Simulation summary

## Cd5Zn5S8Se2 (space group Cm, #8), neutral V_Se (site 2 of 2), calculated in a cell of 40 atoms
HSE06 results
calculated maximum bandgap in the neighbourhood of the Fermi energy: 2.064 eV
calculated E_gap (HOMO-LUMO): 2.064 eV

## Mg3HgSe4 (space group P-43m)
HSE06 results
calculated maximum bandgap in the neighbourhood of the Fermi energy: 2.289 eV
calculated E_gap (HOMO-LUMO): 2.289 eV

## Bi2S3O12 (space group C2/c)
HSE06 results
calculated maximum bandgap in the neighbourhood of the Fermi energy: 6.027 eV
calculated E_gap (HOMO-LUMO): 6.027 eV

## NaBH3 (space group P-1, #2), K_Na, 1-in-12 replacement
HSE06 results
calculated maximum bandgap in the neighbourhood of the Fermi energy: 5.795 eV
calculated E_gap (HOMO-LUMO): 5.795 eV

## MgCd2Zn3Te6 (space group Pm, #6)
DD-r²SCANH results
calculated maximum bandgap in the neighbourhood of the Fermi energy: 2.206 eV
calculated E_gap (HOMO-LUMO): 2.206 eV

## In3AlAsSb3 (space group Pmm2, #25)
HSE06 results
calculated maximum bandgap in the neighbourhood of the Fermi energy: 0.425 eV
calculated E_gap (HOMO-LUMO): 0.425 eV

## Nb2Tl5S4Br9 (space group C2/m), In substituting for Tl (6-fold site), 1 in 10
HSE06 results
calculated maximum bandgap in the neighbourhood of the Fermi energy: 2.684 eV
calculated E_gap (HOMO-LUMO): 2.684 eV

## ordered Ge0.2Si0.8 (space group I-4m2, #119)
HISS results
calculated maximum bandgap in the neighbourhood of the Fermi energy: 1.316 eV
calculated E_gap (HOMO-LUMO): 1.316 eV
experiment: Ge0.2Si0.8 (alloy, amorphous): optical gap = 1.62 eV (film, hydrogenated (a-Si1-xGex:H), glow discharge)

## ordered Sc0.5In0.5N (space group C2/c, #15), Ge_In, 1-in-8 replacement
r²SCAN results
calculated maximum bandgap in the neighbourhood of the Fermi energy: 0.943 eV
calculated E_gap (HOMO-LUMO): 0.000 eV

## In3Ga3Al2N8 (space group C222, #21)
DD-r²SCANH results
calculated maximum bandgap in the neighbourhood of the Fermi energy: 2.587 eV
calculated E_gap (HOMO-LUMO): 2.587 eV

## P (space group Amm2)
HSEsol results
calculated maximum bandgap in the neighbourhood of the Fermi energy: 1.437 eV
calculated E_gap (HOMO-LUMO): 1.437 eV
experiment: P (A17, Cmce): band gap = 0.3 eV

## MgHgTe2 (space group I-42d), Ag substituting for Mg, 25% Ag
r²SCAN results
calculated maximum bandgap in the neighbourhood of the Fermi energy: 0.877 eV
calculated E_gap (HOMO-LUMO): 0.000 eV

## sodalite-type Mg4P6N12S, Cd_Mg, 1-in-8 replacement
HISS results
calculated maximum bandgap in the neighbourhood of the Fermi energy: 6.582 eV
calculated E_gap (HOMO-LUMO): 6.582 eV

## AgAlSnTe4 (space group I-4, #82), Si_Al, 1-in-5 replacement
WC results
calculated maximum bandgap in the neighbourhood of the Fermi energy: 0.573 eV
calculated E_gap (HOMO-LUMO): 0.000 eV

## Sc6InAlN8 (space group Cm, #8)
vdW-DF3-opt2 results
calculated maximum bandgap in the neighbourhood of the Fermi energy: 0.600 eV
calculated E_gap (HOMO-LUMO): 0.600 eV

## Cd3Hg3Se2Te4 (space group P1), As substituting for Te (4-fold site), 1 in 8
r²SCAN-L results
calculated maximum bandgap in the neighbourhood of the Fermi energy: 0.508 eV
calculated E_gap (HOMO-LUMO): 0.000 eV

## GaAl3As4 (space group P3m1), neutral Al-on-As antisite (site 4 of 4), 32-atom cell
RS-DDH results
remark: doubtful
calculated maximum bandgap in the neighbourhood of the Fermi energy: 0.314 eV
net μ_spin per cell: 0.500 μ_B
highest spin magnetic moment among all atomic sites: 0.063 μ_B
experiment: undoped Ga0.25Al0.75As (alloy, F-43m): band gap = 2.0 eV (300 K, indirect, Schottky barrier photoresponse)

## gallium monophosphide, Bi_P, 12.5% Bi doping
HISS+SOC results
calculated maximum bandgap in the neighbourhood of the Fermi energy: 1.104 eV
calculated E_gap (HOMO-LUMO): 1.104 eV
experiment: undoped GaP (F-43m): band gap = 2.26 eV (approximate)

## BiSbSeTe2 (space group Cm, #8), Sn_Bi (next to 3 Se and 3 Te), 1-in-6 replacement
HSE06 results
calculated maximum bandgap in the neighbourhood of the Fermi energy: 0.536 eV
calculated E_gap (HOMO-LUMO): 0.000 eV

## ordered W0.25Mo0.75Se2 (space group Imm2, #44), neutral W_Mo (site 2 of 2), calculated in a cell of 24 atoms
CAM-B3LYP results
calculated maximum bandgap in the neighbourhood of the Fermi energy: 3.542 eV
calculated E_gap (HOMO-LUMO): 3.542 eV

## InPS3Se (space group P1, #1)
DD-PBE0 results
calculated maximum bandgap in the neighbourhood of the Fermi energy: 3.468 eV
calculated E_gap (HOMO-LUMO): 3.468 eV

## Cd3HgZn3S7 (space group R3m), neutral S vacancy (site 3 of 7), 42-atom cell
r²SCAN results
calculated maximum bandgap in the neighbourhood of the Fermi energy: 1.008 eV
calculated E_gap (HOMO-LUMO): 1.008 eV

## CsRbAg2HfSe4 (space group P2, #3), neutral Hf_Ag (site 2 of 2), calculated in a cell of 36 atoms
DD-r²SCANH results
calculated maximum bandgap in the neighbourhood of the Fermi energy: 1.503 eV
calculated E_gap (HOMO-LUMO): 1.346 eV
net μ_spin per cell: 1 μ_B
highest spin magnetic moment among all atomic sites: 0.194 μ_B

## Ga2Al2P3Sb (space group Amm2, #38)
HSE06 results
calculated maximum bandgap in the neighbourhood of the Fermi energy: 0.897 eV
calculated E_gap (HOMO-LUMO): 0.897 eV

## Ga7P3As3Sb (space group Cm, #8), neutral Sb_As (site 3 of 3), calculated in a cell of 42 atoms
HSE06 results
calculated maximum bandgap in the neighbourhood of the Fermi energy: 0.611 eV
calculated E_gap (HOMO-LUMO): 0.611 eV

## FeTeO3F (space group P2_1/c, #14), neutral V_O (site 1 of 3), calculated in a cell of 48 atoms
HSE12 results
remark: not the ground state; doubtful
calculated maximum bandgap in the neighbourhood of the Fermi energy: 1.485 eV

## Mg2SiO4 (space group I41/amd), As substituting for Mg, 1 in 8
PBE0 results
remark: doubtful
calculated maximum bandgap in the neighbourhood of the Fermi energy: 2.406 eV
experiment: undoped Mg2SiO4 (forsterite, Pnma): band gap = 8.4 eV (single crystal)

## HgNO3I (space group Pnma, #62)
EV93 results
calculated maximum bandgap in the neighbourhood of the Fermi energy: 2.575 eV
calculated E_gap (HOMO-LUMO): 2.575 eV

## BaO6Cl2 (space group Fdd2), N substituting for O (site 2 of 3), 1 in 24
DD-r²SCANH results
remark: doubtful
calculated maximum bandgap in the neighbourhood of the Fermi energy: 5.781 eV

## α-cristobalite GeO2 (space group P41212)
HSE06 results
calculated maximum bandgap in the neighbourhood of the Fermi energy: 5.404 eV
calculated E_gap (HOMO-LUMO): 5.404 eV
experiment: GeO2 (rutile, P42/mnm): band gap = 4.68 eV

## rhombohedral BiAlO3 (space group R3c, #161), P_Al, 25% P doping
PBEsol results
calculated maximum bandgap in the neighbourhood of the Fermi energy: 2.703 eV
calculated E_gap (HOMO-LUMO): 2.703 eV

## LaTaO4 (space group Cmc21)
HSE06 results
calculated maximum bandgap in the neighbourhood of the Fermi energy: 4.908 eV
calculated E_gap (HOMO-LUMO): 4.908 eV